DFT results

r2SCAN meta-GGA predicts that Y3CSb (space group Cmcm) has an Y 4d PDOS at EF (states/eV/Y atom) of 0.89, a C 2p PDOS at EF (states/eV/C atom) of 0.13, a Sb 5s PDOS at EF (states/eV/Sb atom) of 0.006 and a Sb 5p PDOS at EF (states/eV/Sb atom) of 0.18.